Calculated properties

| Compound | Symmetry | Method | Theoretical band gap [eV] | expt. |
|---|---|---|---|---|
| Mg4Cd2N | I41/amd | HSE06 | 0.00 | - |
| gallium antimonate | Cmmm | HSE06 | 2.99 | - |
| Zn16PSe15 | Cm | r²SCANh | 0.00 | - |
| SrMg8Cd7O16 | P-1 | r²SCANh | 3.02 | - |
| Cu2ZnSiSe2S2 | C2 | HSE06 | 2.11 | - |
| Na2Sn3I8 | C2/m | r²SCAN+rVV10 | 2.43 | - |
| chalcopyrite copper gallium telluride | - | an optimally tuned hybrid with spin-orbit coupling | 1.16 | band gap 1.23 eV (chalcopyrite) |
| dolomite calcium magnesium carbonate | - | HSE06 | 7.23 | - |
| Bi2Sb2Te3 | R-3m | r²SCAN+rVV10 | 0.00 | - |
| ordered Ba0.5Sr0.5Fe2O4 | P-31m | r²SCAN+U | 3.66 | - |
| Co3Ga | P63/mmc | r2SCAN | 0.00 | - |
| ordered In1.5Al0.5O3 | R-3 | evGW0 | 4.01 | - |
| HfAl2Ge | I4/mmm | r2SCAN | 0.00 | - |
| AlTaO3 | C2/m | HSE06 | 1.03 | - |
| InGeTe3 | P-31m | optB86b-vdW | 0.24 | - |
| ZrMn4Al8 | I4/mmm | r2SCAN | 0.00 | - |
| Bi2TiO5 | Cmc21 | G0W0 with spin-orbit coupling | 3.86 | - |
| AcTe | Fm-3m | r²SCANh | 0.00 | - |
| InOsO4 | P21/c | HSE06 | 1.71 | - |
| AgMnF4 | P21/c | r²SCAN+U | 1.24 | - |
| Mg2CdWO6 | R3 | HSE06 | 4.32 | - |
| farringtonite tribasic magnesium phosphate | - | HSE06 | 7.09 | - |
| thiourea (CH4N2S) | Pnma | HSE06 | 4.43 | - |
| Al31WO48 | R3 | HSE06 | 3.72 | - |